{"formula": "OH on Ir(111) precovered with C5HF6O2 (hfac) at 1.9 per nm²", "case": "1.61 nm² cell, hfac: hexafluoroacetylacetonate", "xc": "rev-vdW-DF2", "remark": "the layer rearranges into a higher form than its reference, and a lower one may exist", "shortest O–Ir bond length between adsorbate and surface [Å]": 1.97, "intra-adsorbate O–H bond length [Å]": 0.98}
{"formula": "acetic acid molecule adsorbed on the bare (110) surface of IrO2", "case": "molecularly adsorbed at 0.83 per nm²", "xc": "r²SCAN+rVV10", "remark": "the thin slab distorts; at best metastable, as a reacted form is lower in r2SCAN+rVV10", "shortest bond from adsorbate O to surface Ir [Å]": 2.05, "minimum H···O distance of the O–H···O hydrogen bonds donated by the adsorbate [Å]": 1.78, "largest change in C-O bond length on adsorption [Å]": -0.053, "largest change in O-H bond length on adsorption [Å]": 0.023, "largest change in C–C bond distance upon adsorption [Å]": -0.014}